Calculations on Ag6TcF12 in R-3 with r2SCAN meta-GGA yield a shear modulus of 10 GPa and a Young's modulus of 28 GPa.